DFT results

formula, space group, system, theory, remark, result
α-cristobalite SiO2(101) with 4.9 single silanols per nm², -, "reaction O-WCl4* + BH3 → O-WHCl3* + BH2Cl (ligand swap with a co-reactant; following O-H* + WCl5 → O-WCl4* + HCl; the grafted W is bonded to one O and one OH of the surface), 1.63 nm² cell", HSE06-D3(BJ)//r2SCAN+rVV10, not checked against measurements; a lower path may exist, E_a (relative to the adsorbed state) 0.74 eV; transition state energy with respect to the isolated reactants -0.37 eV; reverse barrier (from the adsorbed state) 0.66 eV; overall energy barrier including desorption (largest rise from any state to a later one) 1.04 eV
polar orthorhombic (Pca21) HfO2 with Lu on 6.25% of the cation sites and compensating vacancies on 1.56% of the O sites, -, "(111) film at 0% biaxial strain, one quasi-random Hf30Lu2O63 cell, uniform polarization reversal with oxygen crossing the cation planes, through Pbcm", r2SCAN+rVV10, this method missed its lab check; real films switch at far lower fields, intrinsic E_c from the steepest slope of the path (forward) 19.6 MV/cm; intrinsic E_c from the steepest slope of the path (backward) 18.4 MV/cm
gas-phase reaction Ag(C5Me5) → Ag + C5Me5, -, -, a collision-limit estimate on PBE0-D3(BJ), not checked against measurements, upper limit of log10 k∞ (k∞ in s⁻¹) at 200 °C 4.9; upper limit of log10 k∞ (k∞ in s⁻¹) at 300 °C 6.9; upper limit of log10 k∞ (k∞ in s⁻¹) at 400 °C 8.2
ScAl, Pm-3m, Mn on the Al site, r²SCAN, -, q_Bader(Mn) -0.89 e; atomic magnetic moment of manganese 3.84 μ_B; defect relaxation volume 2.1 Å³; nearest Mn–Sc separation 2.92 angstrom; nearest Mn–Al separation 3.32 angstrom
"TiSi2(001) (Strukturbericht C54, clean surface)", -, "O atom (in Cl2MoO; bonded to Mo, and to Si and Ti of the surface) of reacted MoOCl4 (split into Cl2Mo (on Si and Ti), O (on Si and Ti) and 2 × Cl (on Ti)), coverage 0.64 per nm²", r2SCAN ΔSCF on r2SCAN+rVV10 geometries, "its lab check passed, but had no case like this; the thin slab distorts; the surface is metastable, as it has a lower form; other products may be lower", "O 1s core-level binding energy (CLBE, Fermi-level reference, aligned to one measured peak) 530.19 eV"
a Ga vacancy near the interface of pseudomorphic Al0.5Ga0.5N on GaN(0001), -, "3.5 Å into the Al0.5Ga0.5N from interface 2, the N face, (000-1), of GaN against Al0.5Ga0.5N, at a site bonded to 4 N", TASK, one site in one model; the defect moves or rebonds away from this site; a broken-symmetry spin state; the same calculation in HSE06 missed its lab check, effective U for charge state +2 -1.05 eV; effective U for charge state +1 0.61 eV
amorphous In-Ga-O with In:Ga = 1:2, -, "O atom (neighbours Ga at 1.84 Å (which has 4 O), Ga at 1.89 Å (4 O), In at 2.35 Å (6 O), In at 2.54 Å (3 O); 3.66 Å from the defect) at an O vacancy holding one H (charge -1; as H on metal; the missing O was bonded to 1 In and 3 Ga; nearest metals Ga at 1.7 Å, Ga at 1.9 Å, Ga at 2.2 Å, In at 2.5 Å and Ga at 3.4 Å)", LAK ΔSCF on r2SCAN geometries, "not checked against measurements; a learned potential made the glass; it may ionize in a larger cell; metals trap two of the electrons, and in HSE06 such forms are almost never as stable as charge +1; without the cell's charged background, about 0.2 eV higher per unit of positive charge", O 1s core-level binding energy shift relative to the O average in the defect-free film -0.19 eV
cleavage of the Zr–O bond by H3PO4 in water for the Zr(OH)3-OZr(OH)3 cluster model of ZrO2, -, "2 further explicit waters, etchant at 1 mol/L, a path on which the metal first binds the new group", ωB97M-V/SMD//B3LYP-D4, "this method missed its lab check; another path, with a much lower barrier, may be taken instead; the metal has fewer neighbors than in many solids, so may react far more easily than its film; the metal may hold too few waters; ωB97M-V's barriers on metals are below measured ones; forms with a further bridge, which can be much lower, were left out", gas-phase electronic contribution to ΔG‡ at 25 °C 200.8 kJ mol⁻¹; contribution of implicit solvation to the free energy of activation at 25 °C -150.3 kJ mol⁻¹; contribution of the zero-point energy change to the free energy of activation at 25 °C -1.1 kJ mol⁻¹; thermal enthalpy term ΔH‡_therm of the Gibbs energy of activation at 25 °C -1.7 kJ mol⁻¹; entropy correction (-TΔS) to the Gibbs activation energy at 25 °C 2.8 kJ mol⁻¹
amorphous In-Zn oxide (In:Zn = 1:5), -, "Zn atom (bonded to 4 O; 3.83 Å from the defect) at interstitial H (charge -1; as H on metal; nearest metals Zn at 1.6 Å, Zn at 1.7 Å, Zn at 2.9 Å, Zn at 3.2 Å and Zn at 3.2 Å)", HSE06 on r2SCAN geometries, such values missed their lab check; a learned potential made the glass; usually not the lowest form at this charge; includes a lasting rearrangement of the glass, electric quadrupole interaction constant C_Q(⁶⁷Zn) 20.2 MHz
rutile TiO2, P42/mnm, "Tc on Ti's site, net spin 0 μB at charge +3 and 1 μB at charge +2", HSE06, "depends on the cell's size; such barriers missed their lab check, and real ones can be far lower", "E_b,n (classical, CC diagram, q = +3 before capture) 0.59 eV; Marcus-theory energy barrier to electron capture, initial charge +3 0.59 eV"
the reaction ZrCl4* + SiI3* → ZrCl3* + SiClI3* on Si-terminated ZrSi2(021) (axes c < a < b), -, -, r2SCAN+rVV10//rev-vdW-DF2, this method puts whole depositions too far uphill, "surface reaction energy ΔE, each adsorbate in its own cell 1.09 eV"
the reaction HCOOH* → HCOO* + H* on Rh(211) precovered with 1.7 acac per nm², -, "1.78 nm² cell, acac: acetylacetonate", rev-vdW-DF2, this method missed its lab check on clean surfaces' barriers, activation energy (E_a) relative to the adsorbed reactant state 0.29 eV; reverse reaction barrier with respect to separately adsorbed products 1.18 eV
cleavage of the Hf–O bond by H3PO4 in water for the Hf(OH)3-OHf(OH)3 cluster model of HfO2, -, "6 further explicit waters, etchant at 1 mol/L, a path on which the metal first binds the new group", ωB97M-V/SMD//B3LYP-D4, "this method missed its lab check; includes the metal's uptake of water; the metal may hold too few waters; forms with a further bridge, which can be much lower, were left out", ΔE_elec of the reactant complex vs. separated reactants -248.6 kJ mol⁻¹; electronic energy change from the separated reactants to the first transition state (forming the Hf-O bond) -229.0 kJ mol⁻¹; E_el(intermediate) − E_el(separated reactants) with the bond intact and a new non-H2O ligand on the metal -269.7 kJ mol⁻¹; electronic energy of the product complex relative to the isolated reactants -252.9 kJ mol⁻¹
α-aluminium oxide, -, "defect pair of Cl on the O site and Mg on the Al site, charge +1, spin 1/2, about C1 symmetry, nucleus: O with 3 Al at 1.85 to 1.96 Å and 1 Mg at 2.22 Å, 2.65 Å from the atom with the most spin", HSE06, this charge is never the stable one, smallest-magnitude principal value of the ¹⁷O hyperfine tensor 0.80 MHz; oxygen-17 hyperfine interaction tensor eigenvalue with the middle absolute value 0.85 MHz; largest-magnitude principal value of the ¹⁷O hyperfine tensor -14.8 MHz; core-polarisation term of the isotropic ¹⁷O HFCC 4.06 MHz
Ru2Al3, I4/mmm, "Os2Al3-type structure, in shear on (010) along [100], other stresses relaxed", r²SCAN, -, volume strain ε_V under 21% applied shear strain 3.7 %
"H-covered Si0.5Ge0.5(100) surface (2×1, 1 H on each dimer atom)", -, "etch step (*Ge)2(*SiH)Ge• + Br2(g) → (*Ge)2(*SiH)GeBr + Br(g) (the dangling bond taking Br from Br2), 1.22 nm² cell", r2SCAN+rVV10, one random arrangement of the alloy; other bonds change too; without the halogen atom's spin-orbit coupling, ZPE(separated products) − ZPE(separated reactants) 0.00 eV